Computed values

DFT (r2SCAN) gives a Si-on-As substitution in zinc-blende InAs (in the q = -1 charge state) (remark: the host's gap nearly or wholly closes in this functional) a force constant k of the Si–In stretch (4 nearest In atoms) of 6.7 eV/Å².